Calculated properties

LaCrCl2F4 (I4/mmm), spins alternating (001) planes
functional: DFT (PBEsol)
largest spin moment on one atom: 2.467 μB
energy relative to the ferromagnetic start: 0.77 meV per Cr atom

La3SnN2 (I4/mmm)
functional: HSE12
density of states within about 0.2 eV of the Fermi level: 0.306 states/eV per atom

BaCaP (P4/nmm)
functional: hybrid DFT (HSE06)
density of states within about 0.2 eV of the Fermi level: 0.888 states/eV per atom

PtSi4 (Ccce)
functional: WC
density of states within about 0.2 eV of the Fermi level: 0.113 states/eV per atom